vdW-DF2 predicts that KCsTe (F-43m) has a volume of 55.1 Å³ per atom.